Calculated properties

the F + Co system (two neutral atoms in free space) (b = 0 trajectory on the lowest electronic state found, as a function of relative translational energy) was studied in scalar-relativistic MP2 (remark: not checked against measurements), where its distance of closest approach r_0 at E = 1000 eV equals 0.3933 Å and its distance of closest approach r_0 at E = 3000 eV equals 0.2486 Å.
Within scalar-relativistic Hartree-Fock, the Mo + Sn system (two neutral atoms in free space) (b = 0 trajectory on the lowest electronic state found, as a function of relative translational energy) (remark: not checked against measurements) is found to have a distance of closest approach r_0 at E = 1 eV of 2.339 Å, a distance of closest approach r_0 at E = 3 eV of 2.120 Å, a distance of closest approach r_0 at E = 10 eV of 1.829 Å, a distance of closest approach r_0 at E = 30 eV of 1.548 Å, a distance of closest approach r_0 at E = 100 eV of 1.229 Å and a distance of closest approach r_0 at E = 300 eV of 0.950 Å.
the He + Ir system (two neutral atoms in free space) (b = 0 trajectory on the lowest electronic state found, as a function of relative translational energy) was studied in scalar-relativistic r²SCAN (remark: not checked against measurements), where its distance of closest approach r_0 at E = 300 eV equals 0.4745 Å, its distance of closest approach r_0 at E = 1000 eV equals 0.3015 Å and its distance of closest approach r_0 at E = 3000 eV equals 0.1848 Å.
the N + Kr system (two neutral atoms in free space) (b = 0 trajectory on the lowest electronic state found, as a function of relative translational energy) was studied in scalar-relativistic ωB97M-V (remark: not checked against measurements), where its distance of closest approach r_0 at E = 1 eV equals 2.234 Å, its distance of closest approach r_0 at E = 3 eV equals 1.747 Å, its distance of closest approach r_0 at E = 10 eV equals 1.324 Å, its distance of closest approach r_0 at E = 30 eV equals 1.084 Å, its distance of closest approach r_0 at E = 100 eV equals 0.842 Å and its distance of closest approach r_0 at E = 300 eV equals 0.616 Å.
the C + Kr system (two neutral atoms in free space) (b = 0 trajectory on the lowest electronic state found, as a function of relative translational energy) was studied in scalar-relativistic ωB97M-V (remark: not checked against measurements), where its distance of closest approach r_0 at E = 1000 eV equals 0.3862 Å and its distance of closest approach r_0 at E = 3000 eV equals 0.2378 Å.
Within scalar-relativistic LDA, the Hf + Pt system (two neutral atoms in free space) (b = 0 trajectory on the lowest electronic state found, as a function of relative translational energy) (remark: not checked against measurements; lacks spin-orbit coupling, which matters here) is found to have a distance of closest approach r_0 at E = 1 eV of 1.700 Å, a distance of closest approach r_0 at E = 3 eV of 1.664 Å, a distance of closest approach r_0 at E = 10 eV of 1.570 Å, a distance of closest approach r_0 at E = 30 eV of 1.420 Å and a distance of closest approach r_0 at E = 100 eV of 1.201 Å.
Within scalar-relativistic CCSD(T), the Al + Se system (two neutral atoms in free space) (b = 0 trajectory on the lowest electronic state found, as a function of relative translational energy) (remark: not checked against measurements) is found to have a distance of closest approach r_0 at E = 1000 eV of 0.4816 Å and a distance of closest approach r_0 at E = 3000 eV of 0.3173 Å.
Within scalar-relativistic LDA, the Al + Mo system (two neutral atoms in free space) (b = 0 trajectory on the lowest electronic state found, as a function of relative translational energy) (remark: not checked against measurements) is found to have a distance of closest approach r_0 at E = 1000 eV of 0.510 Å and a distance of closest approach r_0 at E = 3000 eV of 0.3388 Å.
Within scalar-relativistic LDA, the Si + Rh system (two neutral atoms in free space) (b = 0 trajectory on the lowest electronic state found, as a function of relative translational energy) (remark: not checked against measurements) is found to have a distance of closest approach r_0 at E = 1 eV of 1.521 Å, a distance of closest approach r_0 at E = 3 eV of 1.477 Å, a distance of closest approach r_0 at E = 10 eV of 1.369 Å, a distance of closest approach r_0 at E = 30 eV of 1.207 Å, a distance of closest approach r_0 at E = 100 eV of 0.986 Å and a distance of closest approach r_0 at E = 300 eV of 0.761 Å.
the Ti + Xe system (two neutral atoms in free space) (b = 0 trajectory on the lowest electronic state found, as a function of relative translational energy) was studied in scalar-relativistic ωB97M-V (remark: not checked against measurements), where its distance of closest approach r_0 at E = 1 eV equals 2.543 Å, its distance of closest approach r_0 at E = 3 eV equals 2.171 Å, its distance of closest approach r_0 at E = 10 eV equals 1.819 Å, its distance of closest approach r_0 at E = 30 eV equals 1.504 Å, its distance of closest approach r_0 at E = 100 eV equals 1.162 Å and its distance of closest approach r_0 at E = 300 eV equals 0.879 Å.
the Rh + Tl system (two neutral atoms in free space) (b = 0 trajectory on the lowest electronic state found, as a function of relative translational energy) was studied in scalar-relativistic PBE0 (remark: not checked against measurements; lacks spin-orbit coupling, which matters here), where its distance of closest approach r_0 at E = 1 eV equals 2.028 Å, its distance of closest approach r_0 at E = 3 eV equals 1.929 Å, its distance of closest approach r_0 at E = 10 eV equals 1.745 Å, its distance of closest approach r_0 at E = 30 eV equals 1.527 Å and its distance of closest approach r_0 at E = 100 eV equals 1.253 Å.
Within scalar-relativistic MP2, the Xe + Pt system (two neutral atoms in free space) (b = 0 trajectory on the lowest electronic state found, as a function of relative translational energy) (remark: not checked against measurements; lacks spin-orbit coupling, which matters here) is found to have a distance of closest approach r_0 at E = 1 eV of 2.039 Å, a distance of closest approach r_0 at E = 3 eV of 1.933 Å, a distance of closest approach r_0 at E = 10 eV of 1.753 Å, a distance of closest approach r_0 at E = 30 eV of 1.538 Å and a distance of closest approach r_0 at E = 100 eV of 1.275 Å.